crystal & symmetry & system & theory & result \\
\hline
triclinic Ge4SSe3 & P-1, #2 & Ge-site Li (LiGe), ordered alloy, 2i site coordinated by 1 S and 2 Se, mean distance 2.53 Å & r²SCAN+rVV10 & Bader charge on Li for defect charge state q = -1 0.89 e \\
zircon-type O4SiZr & - & Zr-site Li (LiZr) & DFT-r2SCAN & Bader charge on Li for defect charge state q = 0 0.91 e; Bader charge on Li for defect charge state q = -1 0.92 e; Bader charge on Li for defect charge state q = -3 0.93 e \\
triclinic Ge4S3Se & P-1, #2 & Li at an interstitial site (Li(i)), alloy with an ordered atomic arrangement & r²SCAN+rVV10 & Bader charge on Li for defect charge state q = +1 0.87 e \\
monoclinic Al7N8Sc & Cm, #8 & Li at an interstitial site (Li(i)), alloy with an ordered atomic arrangement & DFT-r2SCAN & Bader charge on Li for defect charge state q = +1 0.83 e \\
zinc-blende GaSb & F-43m & Li on Ga's site & r²SCAN+rVV10 & Bader charge on Li for defect charge state q = -2 0.83 e \\